Computed values

[HSE06 ΔSCF on r2SCAN geometries] amorphous In-Ga-Zn oxide (In:Ga:Zn = 2:3:1), In atom (with a share of the trapped electrons; neighbours O at 2.12, 2.14, 2.16 and 2.42 Å; nearest metal Ga at 2.80 Å; 2.63 Å from the defect) at interstitial H (charge -1; as a hydroxyl; nearest metals Zn at 2.4 Å, Zn at 2.5 Å, In at 2.6 Å, Ga at 2.9 Å and Ga at 3.3 Å) (remark: not checked against measurements; a learned potential made the glass; metals trap two of the electrons, and in HSE06 such forms are almost never as stable as charge +1; includes a lasting rearrangement of the glass; without the cell's charged background, about 0.2 eV higher per unit of positive charge): core-electron binding energy shift ΔCEBE of In 3d from the In mean in the defect-free film = -0.22 eV
[r2SCAN ΔSCF] amorphous In-Ga-Zn oxide (In:Ga:Zn = 3:1:1), In atom (with a share of the trapped electrons; neighbours O at 2.13, 2.20 and 2.30 Å; nearest metal In at 2.93 Å; 3.19 Å from the defect) at interstitial H (charge -1; as a hydroxyl; nearest metals Ga at 2.6 Å, Ga at 2.7 Å, In at 2.7 Å, In at 2.8 Å and In at 3.2 Å) (remark: not checked against measurements; a learned potential made the glass; metals trap two of the electrons, and in HSE06 such forms are almost never as stable as charge +1; without the cell's charged background, about 0.2 eV higher per unit of positive charge): core-electron binding energy shift ΔCEBE of In 3d from the In mean in the defect-free film = -0.11 eV